compound  symmetry  theory  result
UVI6  C2/m  r2SCAN+U+rVV10  d$_{NN}$(V–I) 2.87 angstrom; d$_{NN}$(U–I) 3.00 angstrom
Ba$_3$AgAs$_4$  Immm  r2SCAN+rVV10  reflectivity for light of wavelength 450 nm 32 %; reflectivity for light of wavelength 550 nm 29 %; reflectivity for light of wavelength 633 nm 37 %; reflectivity for light of wavelength 650 nm 38 %
ordered Ni$_3$Sn$_{0.5}$Ge$_{0.5}$  P4/mmm  DFT-r2SCAN  Ge 4s electron count per atom (filled states) 1.5; germanium 4s band centre (filled states only, Fermi level at zero) -9.75 eV; Ge 4p electron count per atom (filled states) 3.0; germanium 4p band centre (filled states only, Fermi level at zero) -4.89 eV
Cs$_2$NaPuF$_6$  Fm$\bar{3}$m  DFT-r2SCAN  energy above the convex hull 6 meV per atom; E$_{coh}$ 4.53 eV per atom; mass density 5.55 g/cm^3; heat of formation with spin-orbit effects included -3.420 eV per atom
MgNiGe2  Cmcm  DFT-r2SCAN  interband part of Im ε(ω) at a photon energy of 0.5 eV 46; interband part of Im ε(ω) at a photon energy of 0.75 eV 48; interband part of Im ε(ω) at a photon energy of 1 eV 51; interband part of Im ε(ω) at a photon energy of 1.25 eV 35; interband part of Im ε(ω) at a photon energy of 1.5 eV 27; interband part of Im ε(ω) at a photon energy of 2 eV 22
SrMg$_5$Sb$_4$  P$\bar{3}$m1  r2SCAN+rVV10 shifted to the HSE06 gap  ordinary refractive index at 589 nm 3.81; c-axis refractive index at 589 nm 4.19
Sb$_2$S$_6$O$_{21}$  P$\bar{1}$  r2SCAN+rVV10  m* of holes at 5° from the a-axis 2.3 m0; hole effective mass at 9 degrees from the direction perpendicular to the ab plane 4.4 m0; hole effective mass m$_h$* at 9° from the b* axis 17 m0
Pd5ZnS  P4/mmm  DFT-r2SCAN  density of electronic states at ε$_F$ 0.31 per eV per atom
Pt$_6$GaSn  I$\bar{4}$2m  DFT-r2SCAN  volume per atom 16 Å^3/atom
Mg$_{13}$Ga$_2$  P$\bar{1}$  DFT-r2SCAN  volume per atom 22 Å^3/atom
LiLa4AuO8  Cmmm  DFT-r2SCAN  shear modulus G 56.2 GPa; Young modulus 146 GPa; Poisson's ratio ν 0.30; mass density 7.13 g/cm^3; bulk modulus of elasticity 123 GPa; universal elastic anisotropy (A$_U$) 0.99
YSeS  Immm  DFT-r2SCAN  formation energy from the elements -1.9 eV per atom
Bi(NO$_3$)$_3$  P2$_1$/c  r2SCAN+rVV10  elastic constant C$_{44}$ 5.5 GPa; elastic constant C$_{55}$ 8.7 GPa; elastic constant C$_{66}$ 9.8 GPa; elastic constant C$_{15}$ -2.5 GPa; elastic constant C$_{25}$ -3.6 GPa; elastic constant C$_{35}$ -1.0 GPa
RbNa$_8$Ga$_3$P$_6$  Pnma  DFT-HSE06  calculated energy gap 1.4 eV
Pr5Fe2O12  C2/m  r2SCAN+U  site-projected moment m(Fe), neglecting 4f moments 3.12 μB
C$_{12}$H$_{15}$Cl$_2$O$_4$P  P2$_1$  r2SCAN + SOC  valence-band spin-splitting energy 1 meV; spin-splitting energy ΔE (CB) 1 meV